With r2SCAN, we obtain for the (10-10) surface of FrKI2 [R-3m] (9.0 Å film) an electron affinity of 2.17 eV. Calculations on Al4Pt11Sn [P4/mmm, #123] (mid pair) with PBEsol yield a density of states within about 0.4 eV of the Fermi level of 0.244 states/eV per atom and an interaction energy of the pair (negative for attraction) of 0.598 eV. Calculations on the AlCsH2 (100) surface [Cmcm, #63] (t_film = 5.9 Å) with r2SCAN+SOC yield an electron affinity of 0.83 eV. Calculations on MgHgTe2 [Pmn21] with PET-OMAD-S+D3(BJ) (machine-learned potential) yield a formation energy of -0.39 eV per atom. With r2SCAN+rVV10, we obtain for Ca2CoTeO6 [P21/c] a magnetic moment of 0.30 μB per atom. With PBEsol, we obtain for a (001) thin film of MgCaF4 (film thickness ~8 Å, plane indexed on the ordered lattice, H replacing the outermost F atoms) an ionization energy of 5.53 eV. Calculations on a neutral Ti vacancy in Ti2TaGe2 [P4/mbm] (30-atom cell) with r2SCAN yield a density of states within about 0.4 eV of the Fermi level of 0.522 states/eV per atom. With PET-MAD-S 1.6 (machine-learned potential), we obtain for the IrSr2N2 (001) surface [I4/mmm, #139] (t_film = 12.4 Å) a surface energy of 0.69 J/m².